Calculated properties

## Nb2C (P-3m1), (11-20) surface, 7.8 Å film
PBE results
work function: 3.36 eV

## Pd4ZnAl (Pmn21, no. 31)
PBEsol results
electronic density of states near the Fermi level (within about 0.4 eV): 0.337 states/eV per atom
Hill-averaged shear modulus GH: 56.34 GPa
Hill-averaged Young's modulus: 153.1 GPa

## MgAlInTiN4 (P3m1, no. 156)
PBE results
ΔHf: -0.70 eV/atom

## famatinite Cu3SbS4 (I-42m), neutral Cu-on-S antisite, 32-atom cell
r2SCAN results
electronic density of states near the Fermi level (within about 0.4 eV): 0.264 states/eV per atom

## chalcopyrite MgSiN2 (I-42d), (110) surface, 4.9 Å film
PBE0@PBE results
VBM depth below vacuum: 6.31 eV

## Sn2S3Te (P3m1, no. 156), substitutional Bi on the Te site, 1 in 4
r²SCAN+rVV10 results
remark: doubtful: it includes the strain energy of another functional's geometry
ΔE_sub: 0.20 eV

## YScAlN3 (P3m1, no. 156), neutral N monovacancy (next to 3 Sc and 3 Y), 24-atom cell
HSE06 results
theoretical gap between the highest occupied and lowest unoccupied levels: 0.000 eV

## ScAgP2S6 (P-31c), sheet, 2 layers
PBE+D3(BJ) results
cleaving energy: 0.34 J/m^2

## δ-TaNi3, (001) surface plane, 4.5 Å film
EAM (force field) results
E_surf: 2.69 J/m^2

## In2GaAsP2 (Cc, no. 9)
r²SCAN+rVV10 results
ΔHf: -0.39 eV/atom

## dipotassium tetrabromopalladate (P4/mmm, no. 123), substitutional Sb on the Pd site, 12.5% Sb
HSE03 results
theoretical gap between the highest occupied and lowest unoccupied levels: 1.107 eV
total magnetization of the cell: 1 μ_B
max. atomic spin moment ms: 0.606 μ_B

## BN (P-6m2), sheet, 1 layer
rev-vdW-DF2 results
electron affinity: 1.60 eV
experiment: BN (cubic, F-43m): electron affinity = -0.3 eV